DFT results

compound & symmetry & case & functional & calculated energy gap [eV] \\
\hline
In₄S₃ & Pnnm, no. 58 & start: r²SCAN & GW (G₀W₀@r2SCAN) & 1.22 \\